[r2SCAN] Ho7Au2Te2 (C2/m, monoclinic): elastic tensor component C11 = 122 GPa, elastic tensor component C12 = 43.9 GPa, elastic tensor component C13 = 40.7 GPa, elastic tensor component C22 = 99.4 GPa, elastic tensor component C23 = 45.0 GPa, elastic tensor component C33 = 111 GPa
[r2SCAN] La3Ni (P21/m, monoclinic): site-projected magnetic moment of Ni = 0.04 μ_B